Simulation summary

## reaction MoO2Cl2(g) + 3 SiH4(g) → Mo(s) + SiCl2(g) + 2 SiO(g) + 6 H2(g)
ωB97M-V with measured sublimation enthalpies results
remark: this method missed its lab check
Δ_rH(298 K): 1.19 eV

## reaction Ni(dmap)2(g) + 2 SiH3N(CH3)2(g) → NiSi2(s) + CH3N(CH3)CH2C(CH3)O(g) + CH3CHCH2(g) + 3 CH3NCH2(g) + 4 H2(g) + H2O(g), dmap: 1-dimethylamino-2-propoxide
CCSD(T) with measured sublimation enthalpies and rev-vdW-DF2's formation energy of the solid results
Δ_rH(298 K): 2.93 eV

## reaction Sc(N(CH3)2)3(g) + 3 [Al(CH3)2Cl]2(g) + 3 H2(g) → Al3Sc(s) + 3 Al(CH3)Cl2(g) + 3 HCN(g) + 12 CH4(g)
ωB97M-V with measured sublimation enthalpies and rev-vdW-DF2's formation energy of the solid results
remark: this method missed its lab check
Δ_rH(298 K): 1.22 eV

## the reaction CoCp(CO)2(g) + 2 SiH2I2(g) → CoSi2(s) + 5/2 C2H2(g) + 2 CO(g) + 4 HI(g)
ωB97M(2) with measured sublimation enthalpies and rev-vdW-DF2's formation energy of the solid results
remark: the same calculation in ωB97M-V missed its lab check
Δ_rH(298 K): 8.47 eV

## the reaction Rh(MeCp)(chd)(g) + 6 (CH3)2NNH2(g) → Rh(s) + C6H6(g) + 6 CH3NCH2(g) + 6 HCN(g) + 21/2 H2(g), chd: 1,3-cyclohexadiene
CCSD(T) with measured sublimation enthalpies results
Δ_rH(298 K): 6.81 eV

## reaction Ru(tmm)(CO)3(g) + 11/2 O2(g) → Ru(s) + 7 CO2(g) + 3 H2(g), tmm: trimethylenemethane
CCSD(T) with measured sublimation enthalpies results
Δ_rH(298 K): -24.48 eV

## reaction TiCpCl3(g) + 3 Al(CH3)3(g) + 9/2 H2(g) → TiAl(s) + AlCp(g) + AlCl3(g) + 9 CH4(g)
CCSD(T) with measured sublimation enthalpies and rev-vdW-DF2's formation energy of the solid results
Δ_rH(298 K): -3.90 eV

## the reaction Ir(acac)3(g) + 9 HCOOH(g) → Ir(s) + 24 CO(g) + 39/2 H2(g), acac: acetylacetonate
ωB97M(2) with measured sublimation enthalpies results
remark: the same calculation in ωB97M-V missed its lab check
Δ_rH(298 K): 19.85 eV

## reaction IrCp(CO)2(g) + SiHCl3(g) + 3/2 H2(g) → IrSi(s) + CpH(g) + 2 CO(g) + 3 HCl(g)
ωB97M-V with measured sublimation enthalpies and rev-vdW-DF2's formation energy of the solid results
remark: this method missed its lab check
Δ_rH(298 K): 1.67 eV

## the reaction Ti(N(CH3)2)3Cp(g) + 13/2 [AlH(CH3)2]2(g) → Al3Ti(s) + Al(CH3)2Cp(g) + 9 Al(CH3)3(g) + 3 HCN(g) + 19/2 H2(g)
CCSD(T) with measured sublimation enthalpies and rev-vdW-DF2's formation energy of the solid results
Δ_rH(298 K): 8.80 eV

## reaction 3 MoBr4(g) + 7/2 SiH2I2(g) → Mo3Si(s) + 5/2 SiBr2(g) + 7 HBr(g) + 7 I(g)
CCSD(T) with measured sublimation enthalpies and rev-vdW-DF2's formation energy of the solid results
Δ_rH(298 K): 10.25 eV

## reaction 2 Ru(CO)5(g) + 3/2 Si2H6(g) → Ru2Si3(s) + 10 CO(g) + 9/2 H2(g)
CCSD(T) with measured sublimation enthalpies and rev-vdW-DF2's formation energy of the solid results
Δ_rH(298 K): -0.44 eV

## reaction Ru(EtCp)2(g) + Al(C2H5)3(g) → RuAl(s) + 2 cyclo[C(CHCH3)CHCHCHCH](g) + 3/2 C2H4(g) + 3/2 C2H6(g) + H2(g)
ωB97M(2) with measured sublimation enthalpies and rev-vdW-DF2's formation energy of the solid results
remark: the same calculation in ωB97M-V missed its lab check
Δ_rH(298 K): 2.26 eV

## reaction 2 Co(CH2CHCH2)(CO)3(g) + 1/2 Si2Cl6(g) + 5/2 H2(g) → Co2Si(s) + 3/2 CH3CHCH2(g) + 3/4 C2H4(g) + 6 CO(g) + 3 HCl(g)
ωB97M-V with measured sublimation enthalpies and rev-vdW-DF2's formation energy of the solid results
remark: this method missed its lab check
Δ_rH(298 K): 0.27 eV

## the reaction Ni(PF3)4(g) + SiH2Cl2(g) → NiSi(s) + 4 PF3(g) + 2 HCl(g)
CCSD(T) with measured sublimation enthalpies and rev-vdW-DF2's formation energy of the solid results
Δ_rH(298 K): 2.14 eV

## reaction Pt(PF3)4(g) + 2 SiH3Cl(g) → PtSi(s) + 4 PF3(g) + SiCl2(g) + 3 H2(g)
ωB97M-V with measured sublimation enthalpies and rev-vdW-DF2's formation energy of the solid results
remark: this method missed its lab check
Δ_rH(298 K): 1.32 eV

## reaction Mo(N(CH3)2)4(g) + 4 SiH3Cl(g) → MoSi2(s) + 4 CH3NCH2(g) + 2 SiCl2(g) + 8 H2(g)
ωB97M(2) with measured sublimation enthalpies and rev-vdW-DF2's formation energy of the solid results
remark: the same calculation in ωB97M-V missed its lab check
Δ_rH(298 K): 3.44 eV

## the reaction 3 Ir(C2H4)2Cp(g) + 5/3 Si3H8(g) → Ir3Si5(s) + 3 CpH(g) + 6 C2H4(g) + 31/6 H2(g)
ωB97M-V with measured sublimation enthalpies and rev-vdW-DF2's formation energy of the solid results
remark: this method missed its lab check
Δ_rH(298 K): -5.91 eV

## reaction 2 Ni(acac)2(g) + SiCl4(g) + 16 H2(g) → Ni2Si(s) + 10 C2H4(g) + 4 HCl(g) + 8 H2O(g), acac: acetylacetonate
CCSD(T) with measured sublimation enthalpies and rev-vdW-DF2's formation energy of the solid results
Δ_rH(298 K): 1.86 eV

## reaction 3 Al(CH3CH(CH2)CH3)3(g) + Cu(P(CH3)3)Cp(g) → CuAl2(s) + Al(CH3CH(CH2)CH3)2Cp(g) + 7 CH3C(CH2)CH3(g) + P(CH3)3(g) + 7/2 H2(g)
ωB97M-V with measured sublimation enthalpies and rev-vdW-DF2's formation energy of the solid results
remark: this method missed its lab check
Δ_rH(298 K): 3.76 eV

## reaction NbI5(g) + 2 SiHCl3(g) + 9/2 H2(g) → NbSi2(s) + 6 HCl(g) + 5 HI(g)
ωB97M(2) with measured sublimation enthalpies and rev-vdW-DF2's formation energy of the solid results
remark: the same calculation in ωB97M-V missed its lab check
Δ_rH(298 K): 5.38 eV

## reaction RhCp(CO)2(g) + 2 Al(C2H5)3(g) → RhAl(s) + AlCp(g) + 6 C2H4(g) + 2 CO(g) + 3 H2(g)
ωB97M-V with measured sublimation enthalpies and rev-vdW-DF2's formation energy of the solid results
remark: this method missed its lab check
Δ_rH(298 K): 3.77 eV